First-principles data

| crystal | system | functional | remark | energy of mixing from HfSSe and ReSSe as such sheets [meV/atom] |
|---|---|---|---|---|
| Hf2ReS3Se3 | atomically thin sheet | MACE-MPA-0 (machine-learned potential) | doubtful: the cell and its end members may not have kept one structure | -25.16 |